First-principles data

alpha-quartz SiO2 [P3221], C on Si's site next to S on O's site, charge 0, atom: C with 3 O at 1.38 to 1.40 Å and 1 S at 1.86 Å, part of the defect
functional: r2SCAN ΔSCF
remark: such values missed their lab check
C 1s core-level shift with respect to C_Si in the 0 charge state: -1.44 eV
C 1s initial-state CLS vs. C_Si (q = 0): -0.86 eV
final-state screening term in ΔE_B(C 1s) relative to C_Si(q = 0): -0.58 eV